Calculated properties

formula  space group  functional  result  lab value
B2 Mg1 O6 Pb2  C2/c, no. 15  r2SCAN  density 7.03 g/cm³; energy above competing phases 30 meV/atom; cohesive energy 5.56 eV/atom  -
Ca3Ru4Ga4  I-43m  r2SCAN  density 6.02 g/cm³; energy above competing phases 14 meV/atom; cohesive energy 4.27 eV/atom; states at Fermi level 0.31 per eV per atom  -
Cu2 Hg1 O4  I4_1/a, no. 88  r2SCAN  density 8.38 g/cm³; energy above competing phases 0 meV/atom; cohesive energy 3.36 eV/atom  -
Fe4Ti2O9  Cc  r2SCAN  density 5.02 g/cm³; energy above competing phases 34 meV/atom; cohesive energy 5.83 eV/atom  -
Fe1 Mn2 O6 Ta1  R3, no. 146  r²SCAN+U  density 6.49 g/cm³; energy above competing phases 7 meV/atom  -
Mg1 Sb2 Te4  R-3m, no. 166  r²SCAN+rVV10  density 5.90 g/cm³; energy above competing phases 18 meV/atom; cohesive energy 2.84 eV/atom  -
Al7 Co1 Gd8 O24  P-1, no. 2  r2SCAN  density 7.56 g/cm³; energy above competing phases 1 meV/atom; cohesive energy 6.70 eV/atom  -
dilead oxycarbonate  P2_12_12_1, no. 19  r²SCAN+rVV10  density 7.69 g/cm³; energy above competing phases -15 meV/atom; cohesive energy 5.09 eV/atom  -
Ga4 K2 O7  P-31m, no. 162  r²SCAN+rVV10  density 5.09 g/cm³; energy above competing phases -20 meV/atom; cohesive energy 4.74 eV/atom  -
Bi1 In1 Te2  R-3m, no. 166  r2SCAN  density 7.12 g/cm³; energy above competing phases 63 meV/atom; cohesive energy 2.60 eV/atom; states at Fermi level 0.01 per eV per atom  -
Ge4 Th2 Zr3  P2_1/c, no. 14  r2SCAN  density 8.64 g/cm³; energy above competing phases -38 meV/atom; cohesive energy 5.88 eV/atom; states at Fermi level 0.66 per eV per atom  -
monoclinic vanadium dioxide  P2_1/c, no. 14  r²SCAN+U  density 4.66 g/cm³; energy above competing phases -17 meV/atom  density = 4.65 g/cm³
Ti5Si3C  P63/mcm  r2SCAN  density 4.50 g/cm³; energy above competing phases -9 meV/atom; cohesive energy 5.87 eV/atom; states at Fermi level 0.56 per eV per atom  -
B2 Ba2 Cl1 Lu1 O6  P2_1/m, no. 11  r²SCAN+rVV10  density 5.41 g/cm³; energy above competing phases -6 meV/atom; cohesive energy 6.57 eV/atom  -
Co5Si3  P63/mcm  r2SCAN  density 7.20 g/cm³; energy above competing phases 47 meV/atom; cohesive energy 5.02 eV/atom; states at Fermi level 0.59 per eV per atom  -
dithallium tritelluride  Cc, no. 9  r²SCAN+rVV10  density 7.51 g/cm³; energy above competing phases 41 meV/atom; cohesive energy 2.60 eV/atom  density = 7.988 g/cm³ (monoclinic, X-ray density, X-ray diffraction)